crystal & system & functional & remark & result \\
\hline
non-crystalline In-Zn oxide of metal composition In:Zn = 1:1 & In atom (bonded to 6 O; 2.78 Å from the defect) at an O vacancy holding one H (charge +1; as H on metal; the missing O was bonded to 4 In; nearest metals In at 2.1 Å, In at 2.2 Å, In at 2.8 Å, Zn at 3.2 Å and In at 3.2 Å) & HSE06 on r2SCAN geometries & such values missed their lab check, which had only other elements; a learned potential made the glass; includes a lasting rearrangement of the glass & quadrupole coupling C_Q of ¹¹⁵In -267 MHz \\
underdense amorphous InGaZnO4 of density 4.75 g/cm³ & Ga atom (neighbours O at 1.84, 1.85 and 1.86 Å; H at 1.54 Å; nearest metal Zn at 2.75 Å; 1.54 Å from the defect) at an O vacancy holding one H (charge -1; as H on metal; the missing O was bonded to 1 In, 1 Ga and 1 Zn; nearest metals In at 1.7 Å, Zn at 1.8 Å, Ga at 2.3 Å, In at 3.7 Å and In at 4.2 Å) & LAK on r2SCAN geometries & such values missed their lab check; a learned potential made the glass; metals trap two of the electrons, and in HSE06 such forms are almost never as stable as charge +1 & quadrupole coupling C_Q of ⁷¹Ga -23.8 MHz; field-gradient asymmetry η 0.63 \\
gas-phase dissociation Zn(OMe) → Zn + OCH3 & - & PBE0-D3(BJ)//ωB97X-D3(BJ) & not checked against measurements & bond dissociation energy at 0 K 1.08 eV \\
WCl5/H:4H-SiC(0001), with each top-layer Si bonded to a single H & not dissociated, surface concentration 1.02E14 cm-2 & rev-vdW-DF2//r2SCAN+rVV10 & not checked against measurements & adsorption energy (negative if bound) -0.34 eV \\